Simulation summary

Th4TiGe4MoN14 [P1]; Meep, on r²SCAN with the gap of HSE06; metalens zone efficiency at 532 nm 67 %
LiNb13O33 [C2/m]; Meep, on r²SCAN with the gap of HSE06; metalens zone efficiency at 532 nm 41 %
SrTiN2 [P4/nmm]; Meep, on r²SCAN with the gap of HSE06; metalens zone efficiency at 532 nm 24 %
TiWO5 [P21/c]; Meep, on r²SCAN with the gap of HSE06; metalens zone efficiency at 532 nm 58 %
ordered PbHf0.5Ti0.5O3 [R3]; Meep, on r²SCAN with the gap of HSE06; metalens zone efficiency at 532 nm 40 %
BaCaMgTe3 [Pnma]; Meep, on r²SCAN with the gap of HSE06; metalens zone efficiency at 532 nm 69 %
ordered Hf0.5Ti0.5Nb2O4N2 [P21], gap: HSE06, wavelength: 532, pitch: 239, height: 266; an index that was given by hand (remark: with an index that was given by hand); metalens zone efficiency at 532 nm 80 %; n_film(532 nm) 3.00; film k at 532 nm 0.00